Computed values

We ran r2SCAN on η-Ti3N2 (R-3m) and found that its ρ(300 K) for 8 nm × 8 nm wire from r2SCAN is 49.3 micro-ohm cm.
When K2NiF4-type Ba2ZrS4 is calculated with HSE06, on the structure from r2SCAN+rVV10, of the electrons alone, at long wavelengths, the index of refraction calculated with HSE06 is 2.453 and the Δn (HSE06) is 0.102.
We ran r2SCAN+rVV10 on BaHCl (P4/nmm) and found that its magnetic moment per atom is 0.00 Bohr magnetons per atom.
We ran r2SCAN+rVV10 on trigonal YCuSe2 (P3m1) and found that its volume per atom is 22.8 Å^3/atom.
We ran r2SCAN+rVV10 on monoclinic Li3Br3(ClO2)2 (C2) and found that its magnetic moment per atom is 0.00 Bohr magnetons per atom.
When cubic K2PdBr6 (temperature: 300, doping: 20) is calculated with scattering in proportion to the density of states in r2SCAN, the Seebeck coefficient α with DOS-proportional scattering at an n-type carrier density of 10²⁰ cm⁻³ and 300 K is -68 μV K⁻¹ and the S (p = 10²⁰ cm⁻³, T = 300 K, τ⁻¹ ∝ DOS) is 278 μV K⁻¹.
When tetragonal SmOAt (P4/nmm) (temperature: 300) is calculated with r2SCAN+rVV10, the lattice thermal conductivity along the most conductive direction at 300 K (dispersion-corrected r2SCAN) is 6.8 W m⁻¹ K⁻¹, the mean κ_lat at 300 K with no phonon–isotope scattering (r2SCAN phonon BTE) is 4.88 W m⁻¹ K⁻¹, the 4ph scattering rate Γ_4ph normalised by the total rate for heat-carrying modes at 300 K (BTE with r2SCAN force constants) is 9 % and the phonon MFP at 50% of cumulative κL at 300 K from the Boltzmann transport equation with r2SCAN is 18.8 nm.
When tetragonal V2Ga4Ge (P4/mbm) is calculated with r2SCAN+rVV10, the largest atom-resolved magnetic moment is 1.48 μ_B, the saturation magnetization is 0.00 T, the Fermi-level spin polarization magnitude is 0.0 % and the energy of the lowest non-ferromagnetic order relative to the ferromagnetic state is -57 meV per magnetic atom.
We ran r2SCAN on hexagonal LiCoAs (P-62m) and found that its calculated Eg is 0.00 eV.
We ran PBEsol on tetragonal Li2CuSn2 (I41/amd) and found that its ρ(300 K) is 11.3 micro-ohm cm.
We ran r2SCAN+rVV10 on tetragonal Li2SiN2 (I-42d) and found that its formation energy from the elements is -1.11 eV atom⁻¹.
We ran r2SCAN, of the electrons alone, at long wavelengths on monoclinic K2SnBr6 and found that its birefringence is 0.003 and its refractive index is 1.832.
When LiLuF4 (scheelite, I41/a) is measured, the band gap is 10.4 eV (single crystal). When tetragonal LiLuF4 (I41/amd) is calculated with r2SCAN, the calculated Eg is 7.66 eV.
When orthorhombic LiCaGa (Pnma) is calculated with r2SCAN, the volume per atom is 22.0 Å^3/atom.
When W2Mo3Se2S8 (P3m1) is calculated with r2SCAN+D4 (remark: or more), the electron effective mass in the heaviest direction is 50 m₀.
When PdPt2In2Ga (Cmmm) is calculated with r2SCAN+rVV10, the magnetic moment per atom is 0.00 Bohr magnetons per atom.